Calculated properties

According to PBEsol+DMFT at 600 K, paramagnetic, CdCu3CsF12 [No. 166] (double counting: following, kelvin: 600) has a PM-state E_gap (DMFT) of 3.9 eV, a largest screened local moment along one axis from paramagnetic DMFT of 1.8 μB and a maximum root-mean-square z component of the instantaneous local moment in DMFT of 1.84 μB.
At the PBEsol+DMFT at 600 K with a fixed double counting, paramagnetic level, Gd2MnFeC4 [Pmm2] (double counting: fixed, kelvin: 600) shows a PM-state E_gap (DMFT) of 0.0 eV, a ratio of the DMFT effective mass to the band mass of 2.7, a DMFT-calculated electronic heat capacity coefficient per f.u. of 44.7 mJ/(mol K²), a long-lived local magnetic moment (DMFT) of 1.7 μB and a DMFT local moment μ_loc (instantaneous) of 2.51 μB.
At the PBEsol+DMFT at 600 K with a fixed double counting, paramagnetic level, FeZr3 [No. 12] (double counting: fixed, kelvin: 600) shows a PM-state E_gap (DMFT) of 0.0 eV, a ratio of the DMFT effective mass to the band mass of 1.1, a DMFT-calculated electronic heat capacity coefficient per f.u. of 13.8 mJ/(mol K²), a largest screened local moment along one axis from paramagnetic DMFT of 0.3 μB and a maximum root-mean-square z component of the instantaneous local moment in DMFT of 1.80 μB.
According to PBEsol+DMFT at 600 K with a fixed double counting, paramagnetic, NiFeP [No. 189] (double counting: fixed, kelvin: 600) has a PM-state E_gap (DMFT) of 0.0 eV, a ratio of the DMFT effective mass to the band mass of 2.9, a DMFT-calculated electronic heat capacity coefficient per f.u. of 36.1 mJ/(mol K²), a largest screened local moment along one axis from paramagnetic DMFT of 1.2 μB and a maximum root-mean-square z component of the instantaneous local moment in DMFT of 2.07 μB.